DFT results

* HfZrAs4 (100) surface in Pmn21, t_film = 7.3 Å: DFT-LDA mean distance to the nearest neighbour 2.617 Å, distance between the film's outermost nuclei 6.051 Å, shortest distance between two atoms 2.525 Å
* Heusler Ni2MnSn in Fm-3m, (110) surface, 6.4 Å film: GGA-PBE mean distance to the nearest neighbour 2.554 Å, distance between the film's outermost nuclei 4.694 Å, shortest distance between two atoms 2.489 Å